Simulation summary

[HSE06 ΔSCF on r2SCAN geometries] β-N4Si3 [P6_3/m], Ir interstitial, charge -3, atom: N with 4 Si at 1.80 to 1.95 Å, 2.8 Å from the defect (remark: such values missed their lab check): N 1s binding energy shift with respect to the corresponding site in the pristine bulk = -3.00 eV, N 1s core-level shift with respect to the site-averaged pristine bulk value = -2.90 eV
[PBEsol ΔSCF on r2SCAN+rVV10 geometries] clean Ge(100)-p(2×2) with buckled dimers, N atom (in C6H18N3Ti; bonded to 2 C and Ti; one of 2 alike) of the adsorbed product of the step Ti(NMe2)4 → Ti(NMe2)3* + NMe2*, coverage 0.78 per nm² (remark: not checked against measurements; the product may have lower forms): N 1s core-level shift with respect to N bound to 2 C and Ti in gaseous Ti(NMe2)4 = 0.27 eV
[RPBE ΔSCF on r2SCAN+rVV10 geometries] bare NiSi(010), in the setting Pnma, whose b is the shortest axis, N atom (in C8H24N4Ta; bonded to 2 C and Ta, and to Si of the surface) of reacted Ta(NMe2)5 (split into C8H24N4Ta (on Ni and Si) and C2H6N (on Ni and Si)), coverage 0.44 per nm² (remark: not checked against measurements; the thin slab distorts; the surface is metastable, as it has a lower form; other products may be lower): core-level N 1s binding-energy shift (relative to N bonded to 2 C and Ta in gaseous Ta(NMe2)5, a mean over 5 such atoms, after adding the adsorbate-free surface's work function) = 1.41 eV
[r2SCAN ΔSCF on r2SCAN+rVV10 geometries] monoclinic HfO2 (-111) surface after fluorination (18.3 × 10¹⁴ F atoms/cm²), N atom (bonded to 2 C and Hf, and to Hf of the surface) of intact adsorbed HfCp(NMe2)3, coverage 0.76 per nm² (remark: not checked against measurements; the surface is metastable, as it has a lower form; a bond of the surface opens): nitrogen 1s core-electron binding-energy shift relative to N bonded to 2 C and Hf in gaseous HfCp(NMe2)3, averaged over 3 such atoms = 2.90 eV, ΔEIS(N 1s) relative to N bonded to 2 C and Hf in gaseous HfCp(NMe2)3, averaged over 3 such atoms = 3.75 eV, final-state contribution to the N 1s core-level shift vs. N bonded to 2 C and Hf in gas-phase HfCp(NMe2)3, averaged over 3 such atoms = -0.85 eV
[PBEsol ΔSCF on r2SCAN+rVV10 geometries] a-Al2O3 with OH coverage of 7.2 nm⁻², N atom (bonded to 2 C and Ta, and to Al of the surface) of intact adsorbed Ta(NMe2)5, coverage 0.45 per nm² (remark: not checked against measurements; one small patch, and a learned potential made the glass; the surface is metastable, as it has a lower form; partly dissociated, with a bond stretched by over 18%; at best metastable, as a reacted form is lower; a bond of the surface opens): nitrogen 1s core-level binding-energy shift relative to N bonded to 2 C and Ta in gaseous Ta[N(CH3)2]5, mean of 5 atoms of this kind = 0.18 eV
[HSE06 ΔSCF on r2SCAN geometries] N2OSi2 [Cmc2_1], substitutional vanadium impurity at the Si site, charge +1, atom: N with 2 Si at 1.76 Å and 1 V at 1.77 Å, 1.8 Å from the defect (remark: such values missed their lab check): ΔBE(N 1s) vs. defect-free bulk = 0.96 eV
[r2SCAN ΔSCF on r2SCAN+rVV10 geometries] hydroxylated anatase TiO2(001) slab with 4.7 terminally bound OH per nm² of surface, N atom (bonded to 2 C) of intact adsorbed 1,2,4-triazole, coverage 0.78 per nm² (remark: not checked against measurements; the real surface's full reconstruction is left out): core-level N 1s binding-energy shift (relative to N bonded to 2 C in gaseous triazole) = -0.31 eV, initial-state part of the N 1s shift (relative to N bonded to 2 C in gaseous triazole) = 0.97 eV, final-state (screening) part of the N 1s shift (relative to N bonded to 2 C in gaseous triazole) = -1.28 eV
[PBEsol ΔSCF on r2SCAN+rVV10 geometries] low-cristobalite SiO2 (101) facet terminated by single silanols at 4.9/nm², N atom (in a molecule with no bond to the surface; bonded to 2 C and Zr; accepting an H bond from O; one of 3 alike) of intact adsorbed ZrCp(NMe2)3, coverage 0.61 per nm² (remark: not checked against measurements; at best metastable, as a reacted form is lower): N 1s chemical shift relative to N bonded to 2 C and Zr in gaseous cyclopentadienyltris(dimethylamido)zirconium, averaged over 3 such atoms = 0.73 eV